Simulation summary

## Ni2SiO4 (Fd-3m)
r2SCAN results
E_f: -2.0 eV/atom
expt.: formation enthalpy = -328 kcal/mol (spinel, 298 K)